Simulation summary

monoclinic Cm2SCl4 in C2/c / DFT (r2SCAN) / volume: 24.6 Å3/atom
tetragonal Fr2Ag2TiS4 in P4_2/mcm / r2SCAN+rVV10 / volume: 28.1 Å3/atom
rhombohedral Sr8AsP3Br4 in R-3m / r2SCAN+rVV10 / volume: 31.6 Å3/atom
monoclinic LiVF6 in C2/m / DFT (r2SCAN) / volume: 12.7 Å3/atom
rhombohedral ScCoIr2Ga4 in R-3m / DFT (r2SCAN) / volume: 14.9 Å3/atom
hexagonal CaCo4B in P6/mmm / DFT (r2SCAN) / volume: 12.6 Å3/atom
tetragonal VMoRh in P4/nmm / DFT (r2SCAN) / volume: 14.3 Å3/atom
orthorhombic Hf2Cu5Zn5 in Pmmm / DFT (r2SCAN) / volume: 14.1 Å3/atom